crystal & case & method & remark & adsorption energy E_ads (negative = exothermic) [eV] \\
\hline
SiCl4 adsorbed on α-quartz SiO2(0001) with 9.7 × 10¹⁴ geminal silanols per cm² & adsorbed without dissociation, 0.70/nm² & ωB97M-V//r²SCAN+rVV10 & the same calculation in r2SCAN+rVV10 missed its lab check & -0.40 \\